With DFT-PBEsol, we obtain for a substitutional Cd impurity at the Cu site ($\mathrm{Cd_{Cu}}$) (next to 8 In and 2 Ni) in NiAgCu$_{2}$In$_{8}$ (C222) (1 out of 6) a substitution energy of 0.5 eV.